{"formula": "pyrochlore Gd2Mo2O7", "xc": "WC", "mean density of states in a window of roughly ±0.4 eV centred on EF [states/eV per atom]": 0.505, "spin polarisation near the Fermi level [%]": 13.21, "max. atomic spin moment ms [Bohr magnetons]": 6.917, "experiment": "ordered moment 5.7 μB (pyrochlore, for Gd, saturation value, neutron diffraction)"}
{"formula": "GeSi3C4", "sg": "P3m1", "case": "on the lattice of PbSi3C4", "xc": "PET-OMAD-S (machine-learned potential)", "remark": "without LO-TO splitting", "highest optical phonon frequency at Γ [cm-1]": 756}